* Tb3Si2S8I (C2/c, No. 15): the study of doping limits (r2SCAN, against HSE06's band edges) depth of the n-type pinning level below the bottom of the conduction band 0.99 eV, p-type doping limit above the VBM 0.80 eV
* AcAs (actinium arsenide) (Fm-3m, No. 225): the study of doping limits (r2SCAN, against HSE06's band edges) depth of the n-type pinning level below the bottom of the conduction band -2.30 eV, p-type doping limit above the VBM -0.52 eV